Simulation summary

compound; symmetry; functional; bulk modulus [GPa]
rhombohedral LuNaP2O6; R3; GGA-PBEsol; 29